First-principles data

- Cs2HgGeSe4 (space group I-42m): AM05 energy of formation -0.83 eV per atom